Calculated properties

Task: estimate the r2SCAN+rVV10 result for the reaction O-SnMe3* + H2O → O-SnMe2(OH)* + CH4 (co-reactant's ligand exchange; following O-H* + SnMe4 → O-SnMe3* + CH4; the grafted Sn is bonded to one O of the surface) on α-cristobalite SiO2(101) with 4.9 single silanols per nm² (1.63 nm² cell).
Answer: zero-point correction to the activation barrier (from the adsorbed state) -0.16 eV, zero-point correction to the transition-state energy (relative to the separated reactants) -0.03 eV, zero-point correction to the adsorption energy before reaction 0.13 eV and zero-point correction to the reaction energy (from the separated reactants to the separated products) 0.04 eV